DFT results

r2SCAN+U run on trigonal MnCoLaO6 (space group P312) finished: calculated band-gap energy = 0.56 eV